Relaxed structures from a DFT study of interstitial Ge at the 90° Shockley partial in Si (Fd-3m)

They can include metastable forms and reference structures, such as a clean host or a free molecule. Learned potentials proposed many of the starting structures, and made any amorphous part.

The defect in the dipole's cell (GeSi576, charge -1, net moment 1 μB), relaxed in r2SCAN:
577
Lattice="18.8602 -18.9094 0.0129 21.0645 18.9094 -0.0214 0 0 15.3992" pbc="T T T"
Si 19.651 -16.151 0.02
Si 21.837 -15.348 0.02
Si 21.745 -12.991 0.011
Si 17.295 -12.21 0.007
Si 23.928 -12.16 0.007
Si 17.263 -9.844 0.006
Si 23.904 -9.818 0.002
Si 19.488 -9.058 0.005
Si 19.516 -6.698 0.005
Si 8.262 -5.889 0.005
Si 21.742 -5.908 0.002
Si 21.842 -3.551 0.004
Si 34.817 -3.632 0.042
Si 15.165 -3.535 0
Si 3.689 -2.759 0.021
Si 17.437 -2.762 0.001
Si 24.072 -2.759 -0.003
Si 17.728 -0.412 0.01
Si 24.32 -0.405 0.011
Si 36.731 -0.409 0.003
Si 1.121 0.399 0.045
Si 19.965 0.394 -0.003
Si 20.254 2.744 0.004
Si 26.99 2.712 0.017
Si 7.344 2.79 0
Si 13.743 2.893 0.014
Si 29.313 3.445 0.01
Si 22.504 3.539 0.007
Si 15.951 3.603 0.003
Si 29.357 5.833 0.014
Si 16.017 5.938 0.002
Si 22.619 5.898 0.002
Si 31.612 6.637 -0.007
Si 18.227 6.709 -0.001
Si 24.865 6.673 0.007
Si 24.895 9.04 0
Si 18.252 9.055 0.001
Si 13.849 9.842 0.015
Si 20.46 9.848 -0.004
Si 27.132 9.821 0.004
Si 13.822 12.18 0.034
Si 20.428 12.204 -0.003
Si 27.106 12.198 -0.004
Si 16.025 12.944 0.016
Si 22.637 12.992 -0.005
Si 22.546 15.35 -0.003
Si 18.114 16.136 0.006
Si 3.376 -0.398 0.09
Si 7.635 0.427 0.072
Si 13.342 0.612 0.262
Si 11.132 0.617 1.256
Si 31.419 0.413 1.481
Si 11.72 -3.431 1.803
Si 30.661 2.671 1.837
Si 10.577 2.869 1.758
Si 16.326 -16.145 1.934
Si 18.527 -15.348 1.941
Si 18.425 -12.993 1.934
Si 25.032 -12.954 1.919
Si 13.958 -12.199 1.931
Si 20.631 -12.206 1.933
Si 20.592 -9.853 1.929
Si 13.924 -9.827 1.922
Si 27.196 -9.805 1.898
Si 9.434 -9.051 1.934
Si 22.798 -9.06 1.929
Si 29.414 -9.069 1.913
Si 16.155 -9.042 1.934
Si 16.177 -6.675 1.937
Si 22.816 -6.716 1.926
Si 29.409 -6.742 1.916
Si 9.438 -6.645 1.924
Si 18.419 -5.904 1.934
Si 25.027 -5.949 1.915
Si 11.688 -5.831 1.865
Si 25.096 -3.613 1.916
Si 4.841 -3.537 1.949
Si 18.515 -3.544 1.938
Si 27.311 -2.892 1.925
Si 20.761 -2.756 1.93
Si 14.055 -2.707 1.906
Si 27.457 -0.567 1.921
Si 20.989 -0.401 1.941
Si 23.233 0.396 1.924
Si 37.758 0.41 1.932
Si 16.963 2.749 1.931
Si 23.597 2.74 1.932
Si 4.085 2.762 1.935
Si 19.188 3.544 1.931
Si 25.889 3.499 1.943
Si 32.887 3.532 1.907
Si 6.235 3.612 1.904
Si 12.71 3.731 1.917
Si 19.297 5.899 1.925
Si 25.986 5.871 1.931
Si 32.802 5.897 1.915
Si 12.735 6.039 1.922
Si 28.253 6.622 1.949
Si 14.95 6.739 1.924
Si 21.522 6.695 1.924
Si 8.349 6.779 1.856
Si 28.269 9.022 1.93
Si 14.956 9.066 1.927
Si 21.558 9.055 1.923
Si 17.159 9.839 1.928
Si 23.783 9.844 1.922
Si 17.129 12.178 1.934
Si 23.76 12.209 1.923
Si 19.317 12.99 1.923
Si 25.984 13.006 1.921
Si 19.228 15.343 1.925
Si 21.413 16.144 1.921
Si 21.118 18.506 1.934
Si 31.583 -5.906 1.97
Si 31.536 -3.543 2.007
Si 33.726 -2.801 1.959
Si 7.063 -2.708 1.956
Si 14.522 -0.377 2.006
Si 33.543 -0.443 1.965
Si 4.498 0.416 2.01
Si 16.738 0.396 1.958
Si 6.805 -0.34 2.111
Si 29.515 0.126 2.648
Si 11.232 -0.344 3.462
Si 9.47 3.688 3.694
Si 26.089 -9.076 3.834
Si 12.783 -9.034 3.842
Si 26.085 -6.751 3.846
Si 12.794 -6.636 3.822
Si 28.302 -6.048 3.848
Si 24.059 -2.781 3.845
Si 10.661 -2.653 3.752
Si 26.474 0.317 3.838
Si 27.021 2.637 3.841
Si 13.681 2.782 3.823
Si 34.051 2.76 3.848
Si 29.413 3.261 3.826
Si 15.899 3.548 3.849
Si 22.505 3.543 3.85
Si 36.263 3.562 3.848
Si 29.398 5.734 3.846
Si 15.994 5.899 3.845
Si 22.624 5.906 3.846
Si 9.453 6.014 3.759
Si 31.626 6.633 3.841
Si 18.208 6.684 3.848
Si 24.871 6.688 3.843
Si 11.646 6.782 3.842
Si 18.242 9.034 3.847
Si 11.642 9.103 3.843
Si 24.911 9.062 3.842
Si 13.856 9.843 3.842
Si 20.448 9.838 3.846
Si 27.152 9.859 3.84
Si 13.837 12.175 3.847
Si 20.42 12.194 3.847
Si 27.15 12.251 3.84
Si 22.626 12.987 3.845
Si 22.531 15.344 3.847
Si 19.65 -16.148 3.872
Si 21.836 -15.346 3.871
Si 15.096 -12.987 3.86
Si 21.736 -12.996 3.861
Si 17.312 -12.202 3.864
Si 23.928 -12.198 3.855
Si 10.553 -9.876 3.855
Si 23.889 -9.857 3.852
Si 17.273 -9.841 3.858
Si 19.495 -9.061 3.857
Si 19.52 -6.703 3.855
Si 15.055 -5.873 3.862
Si 21.741 -5.914 3.853
Si 8.326 -5.809 3.859
Si 28.297 -3.745 3.864
Si 21.835 -3.56 3.851
Si 34.825 -3.593 3.87
Si 15.123 -3.498 3.869
Si 8.315 -3.393 3.853
Si 3.665 -2.764 3.865
Si 17.414 -2.749 3.866
Si 3.349 -0.403 3.878
Si 17.692 -0.398 3.929
Si 24.252 -0.425 3.853
Si 36.739 -0.396 3.87
Si 1.118 0.404 3.868
Si 13.427 0.423 3.899
Si 19.949 0.396 3.891
Si 34.521 0.424 3.867
Si 20.256 2.745 3.857
Si 7.299 2.894 3.857
Si 16.027 12.971 3.851
Si 18.129 16.148 3.852
Si 30.431 -2.877 4.009
Si 7.712 0.604 4.126
Si 29.78 -0.717 4.756
Si 9.912 0.609 5.126
Si 10.448 2.854 5.626
Si 11.709 -3.441 5.738
Si 27.581 -0.651 5.654
Si 33.496 -0.431 5.749
Si 25.894 3.502 5.741
Si 12.659 3.589 5.75
Si 28.251 6.623 5.739
Si 8.358 6.747 5.711
Si 16.327 -16.15 5.808
Si 18.528 -15.354 5.805
Si 18.425 -12.997 5.795
Si 25.025 -12.947 5.795
Si 13.952 -12.208 5.784
Si 20.63 -12.211 5.791
Si 20.588 -9.858 5.786
Si 13.92 -9.833 5.769
Si 27.196 -9.831 5.755
Si 9.432 -9.055 5.779
Si 16.154 -9.051 5.781
Si 22.794 -9.07 5.779
Si 29.403 -9.068 5.784
Si 9.435 -6.654 5.781
Si 16.18 -6.685 5.778
Si 22.806 -6.727 5.781
Si 29.402 -6.748 5.79
Si 25.013 -5.965 5.775
Si 31.616 -6.024 5.805
Si 18.423 -5.911 5.781
Si 11.681 -5.838 5.761
Si 31.595 -3.709 5.84
Si 18.525 -3.553 5.78
Si 25.048 -3.636 5.785
Si 4.825 -3.549 5.78
Si 27.249 -2.941 5.78
Si 20.772 -2.758 5.78
Si 33.719 -2.801 5.778
Si 7.034 -2.71 5.77
Si 14.014 -2.7 5.818
Si 21.031 -0.406 5.796
Si 4.327 0.406 5.833
Si 23.261 0.398 5.786
Si 37.781 0.408 5.802
Si 16.945 2.744 5.779
Si 23.603 2.743 5.764
Si 30.656 2.663 5.817
Si 4.08 2.77 5.787
Si 19.177 3.536 5.775
Si 32.877 3.516 5.787
Si 6.237 3.628 5.801
Si 12.704 5.936 5.754
Si 19.293 5.894 5.772
Si 25.985 5.873 5.756
Si 32.794 5.885 5.77
Si 14.918 6.697 5.762
Si 21.518 6.691 5.768
Si 14.94 9.037 5.761
Si 28.267 9.022 5.751
Si 21.556 9.051 5.768
Si 17.147 9.823 5.767
Si 23.78 9.839 5.765
Si 17.125 12.167 5.766
Si 23.754 12.202 5.766
Si 19.315 12.986 5.771
Si 25.974 12.998 5.76
Si 19.23 15.342 5.776
Si 21.419 16.145 5.777
Si 21.161 18.513 5.794
Si 6.534 -0.375 5.885
Si 14.252 -0.338 5.949
Si 16.569 0.403 5.852
Si 31.31 0.377 6.06
Si 9.817 -0.375 7.309
Si 10.41 -2.684 7.595
Si 26.681 0.336 7.62
Si 9.466 3.676 7.585
Si 9.443 5.999 7.638
Si 19.65 -16.153 7.735
Si 21.836 -15.35 7.728
Si 15.072 -13.011 7.717
Si 21.743 -12.994 7.718
Si 17.293 -12.212 7.719
Si 23.927 -12.164 7.713
Si 10.549 -9.873 7.708
Si 17.262 -9.846 7.713
Si 23.901 -9.823 7.707
Si 12.786 -9.061 7.695
Si 19.487 -9.059 7.712
Si 26.108 -9.041 7.682
Si 12.814 -6.675 7.673
Si 19.516 -6.699 7.712
Si 26.129 -6.703 7.696
Si 8.262 -5.888 7.703
Si 15.069 -5.902 7.705
Si 21.742 -5.908 7.709
Si 28.344 -5.942 7.714
Si 28.391 -3.601 7.715
Si 34.82 -3.626 7.689
Si 8.188 -3.514 7.697
Si 15.165 -3.535 7.704
Si 21.838 -3.549 7.714
Si 3.689 -2.76 7.723
Si 17.437 -2.761 7.706
Si 24.068 -2.758 7.709
Si 17.726 -0.41 7.716
Si 24.386 -0.409 7.665
Si 36.716 -0.412 7.713
Si 34.483 0.334 7.719
Si 19.962 0.395 7.705
Si 20.254 2.744 7.698
Si 27.008 2.693 7.652
Si 34.015 2.683 7.72
Si 7.343 2.789 7.701
Si 13.741 2.893 7.712
Si 29.325 3.434 7.663
Si 22.504 3.541 7.687
Si 36.225 3.532 7.715
Si 15.95 3.604 7.699
Si 29.357 5.827 7.67
Si 16.016 5.939 7.691
Si 22.617 5.9 7.69
Si 31.61 6.634 7.69
Si 11.646 6.744 7.677
Si 18.226 6.708 7.695
Si 24.863 6.674 7.679
Si 24.894 9.042 7.686
Si 11.644 9.066 7.685
Si 18.252 9.053 7.693
Si 13.863 9.795 7.695
Si 20.459 9.849 7.694
Si 27.13 9.826 7.675
Si 13.85 12.116 7.705
Si 20.428 12.204 7.697
Si 27.105 12.201 7.682
Si 16.029 12.944 7.685
Si 22.637 12.993 7.695
Si 22.547 15.351 7.701
Si 18.118 16.134 7.696
Si 30.615 -2.883 7.785
Si 3.374 -0.399 7.802
Si 1.118 0.397 7.775
Si 7.635 0.426 7.774
Si 13.34 0.612 7.962
Si 31.164 -0.618 8.163
Si 11.132 0.616 8.956
Si 11.719 -3.429 9.504
Si 33.243 -0.619 9.499
Si 10.577 2.866 9.458
Si 18.419 -13.001 9.643
Si 25.029 -12.961 9.622
Si 13.891 -12.275 9.638
Si 20.628 -12.204 9.639
Si 13.891 -9.879 9.628
Si 20.598 -9.848 9.633
Si 27.188 -9.821 9.604
Si 16.129 -9.074 9.639
Si 29.4 -9.091 9.624
Si 9.431 -9.047 9.632
Si 22.807 -9.043 9.633
Si 29.397 -6.771 9.633
Si 16.164 -6.696 9.641
Si 22.839 -6.693 9.631
Si 9.436 -6.643 9.624
Si 18.41 -5.914 9.638
Si 25.054 -5.905 9.622
Si 11.687 -5.829 9.566
Si 25.147 -3.553 9.625
Si 4.84 -3.543 9.649
Si 18.511 -3.55 9.643
Si 33.744 -2.906 9.628
Si 20.76 -2.755 9.637
Si 27.367 -2.78 9.638
Si 14.054 -2.705 9.607
Si 21.024 -0.401 9.63
Si 27.609 -0.43 9.612
Si 23.289 0.394 9.594
Si 30.36 2.649 9.635
Si 23.598 2.744 9.607
Si 4.087 2.757 9.639
Si 16.965 2.757 9.631
Si 32.716 3.357 9.623
Si 19.193 3.546 9.629
Si 25.88 3.508 9.585
Si 6.234 3.607 9.607
Si 12.711 3.728 9.617
Si 32.715 5.778 9.615
Si 19.298 5.902 9.623
Si 25.974 5.881 9.6
Si 12.737 6.034 9.622
Si 14.956 6.724 9.621
Si 21.525 6.694 9.62
Si 28.229 6.664 9.593
Si 8.344 6.767 9.56
Si 14.966 9.045 9.621
Si 28.257 9.049 9.602
Si 21.558 9.053 9.621
Si 17.161 9.836 9.618
Si 23.785 9.839 9.616
Si 17.13 12.175 9.615
Si 23.76 12.204 9.621
Si 19.316 12.989 9.622
Si 25.984 12.999 9.617
Si 19.22 15.341 9.625
Si 21.405 16.141 9.622
Si 21.075 18.499 9.649
Si 16.311 -16.169 9.66
Si 18.514 -15.358 9.655
Si 31.613 -6.083 9.654
Si 31.606 -3.784 9.687
Si 7.062 -2.71 9.656
Si 14.522 -0.375 9.707
Si 29.814 0.336 9.721
Si 4.499 0.412 9.717
Si 16.736 0.401 9.661
Si 37.69 0.381 9.674
Si 6.807 -0.343 9.813
Si 11.232 -0.344 11.162
Si 9.471 3.681 11.394
Si 12.772 -9.044 11.542
Si 26.104 -9.042 11.534
Si 26.126 -6.704 11.545
Si 12.791 -6.642 11.521
Si 10.659 -2.651 11.451
Si 24.084 -2.748 11.546
Si 31.01 -0.531 11.483
Si 24.316 -0.394 11.536
Si 34.143 0.24 11.544
Si 26.546 0.399 11.52
Si 33.919 2.626 11.547
Si 26.948 2.739 11.539
Si 13.685 2.783 11.524
Si 22.518 3.54 11.544
Si 29.245 3.519 11.531
Si 36.161 3.474 11.548
Si 22.627 5.903 11.544
Si 29.324 5.882 11.534
Si 9.453 6.004 11.46
Si 31.595 6.621 11.538
Si 18.211 6.689 11.55
Si 24.875 6.681 11.538
Si 11.645 6.769 11.544
Si 18.239 9.041 11.549
Si 11.643 9.086 11.546
Si 24.911 9.056 11.54
Si 20.449 9.836 11.548
Si 27.151 9.856 11.539
Si 20.416 12.192 11.548
Si 27.148 12.247 11.54
Si 16.035 12.933 11.546
Si 22.624 12.981 11.545
Si 22.523 15.338 11.547
Si 18.122 16.156 11.549
Si 19.657 -16.151 11.572
Si 21.841 -15.342 11.571
Si 15.043 -13.059 11.56
Si 21.744 -12.99 11.561
Si 17.27 -12.239 11.564
Si 23.935 -12.185 11.555
Si 10.546 -9.882 11.554
Si 17.255 -9.87 11.558
Si 23.905 -9.837 11.552
Si 19.482 -9.071 11.557
Si 19.521 -6.709 11.555
Si 28.335 -5.952 11.55
Si 15.05 -5.878 11.561
Si 21.746 -5.905 11.553
Si 8.324 -5.809 11.558
Si 28.409 -3.616 11.55
Si 34.848 -3.642 11.556
Si 15.121 -3.5 11.568
Si 21.854 -3.549 11.552
Si 8.313 -3.394 11.552
Si 3.66 -2.773 11.566
Si 30.596 -2.84 11.567
Si 17.411 -2.748 11.566
Si 3.341 -0.411 11.577
Si 17.704 -0.396 11.623
Si 36.543 -0.409 11.57
Si 1.107 0.397 11.565
Si 13.427 0.425 11.599
Si 19.969 0.396 11.579
Si 20.266 2.746 11.554
Si 7.3 2.889 11.557
Si 15.902 3.553 11.553
Si 15.995 5.905 11.553
Si 13.869 9.788 11.551
Si 13.861 12.1 11.557
Si 7.716 0.6 11.826
Si 9.915 0.608 12.827
Ge 29.795 0.362 13.298
Si 10.451 2.853 13.327
Si 27.194 -9.833 13.449
Si 11.708 -3.439 13.436
Si 27.559 -0.435 13.444
Si 30.362 2.697 13.44
Si 8.357 6.745 13.407
Si 16.315 -16.169 13.481
Si 18.518 -15.361 13.49
Si 18.422 -13.002 13.485
Si 25.026 -12.948 13.492
Si 13.893 -12.269 13.476
Si 20.63 -12.205 13.484
Si 13.892 -9.876 13.463
Si 20.599 -9.848 13.481
Si 9.43 -9.052 13.479
Si 16.132 -9.076 13.477
Si 29.396 -9.071 13.476
Si 22.807 -9.045 13.474
Si 29.396 -6.753 13.475
Si 9.434 -6.652 13.479
Si 16.17 -6.702 13.473
Si 22.836 -6.693 13.476
Si 31.611 -6.063 13.479
Si 18.415 -5.919 13.476
Si 25.05 -5.901 13.467
Si 11.68 -5.836 13.458
Si 31.611 -3.763 13.467
Si 4.824 -3.556 13.48
Si 18.523 -3.558 13.475
Si 25.139 -3.552 13.471
Si 33.762 -2.919 13.492
Si 20.772 -2.758 13.475
Si 27.357 -2.783 13.458
Si 7.032 -2.713 13.469
Si 14.013 -2.698 13.516
Si 21.046 -0.406 13.488
Si 4.33 0.404 13.524
Si 16.576 0.405 13.546
Si 23.281 0.4 13.476
Si 37.726 0.384 13.451
Si 16.951 2.746 13.481
Si 23.596 2.749 13.481
Si 4.084 2.768 13.483
Si 32.72 3.37 13.468
Si 19.185 3.537 13.475
Si 25.873 3.524 13.486
Si 6.239 3.627 13.499
Si 12.662 3.587 13.451
Si 32.718 5.786 13.466
Si 12.706 5.932 13.457
Si 19.296 5.896 13.473
Si 25.973 5.89 13.476
Si 14.919 6.699 13.479
Si 21.524 6.686 13.471
Si 28.231 6.66 13.483
Si 14.939 9.04 13.491
Si 21.558 9.047 13.47
Si 28.257 9.044 13.473
Si 17.146 9.824 13.477
Si 23.784 9.83 13.468
Si 17.12 12.168 13.481
Si 23.755 12.195 13.467
Si 19.31 12.986 13.474
Si 25.976 12.989 13.465
Si 19.217 15.341 13.474
Si 21.407 16.142 13.476
Si 21.125 18.507 13.476
Si 33.296 -0.63 13.602
Si 6.536 -0.377 13.582
Si 14.256 -0.336 13.646
Si 31.212 -0.62 14.836
Si 9.817 -0.376 15.009
Si 10.41 -2.685 15.294
Si 9.467 3.679 15.284
Si 9.445 6.003 15.335
Si 15.074 -13.007 15.4
Si 10.551 -9.872 15.403
Si 12.786 -9.058 15.389
Si 26.11 -9.034 15.373
Si 12.814 -6.673 15.367
Si 26.133 -6.694 15.385
Si 15.069 -5.901 15.399
Si 28.347 -5.925 15.393
Si 28.405 -3.581 15.382
Si 8.188 -3.515 15.397
Si 30.621 -2.839 15.368
Si 34.505 0.342 15.384
Si 26.569 0.376 15.385
Si 34.016 2.688 15.374
Si 36.226 3.535 15.377
Si 11.648 6.749 15.375
Si 11.645 9.073 15.378
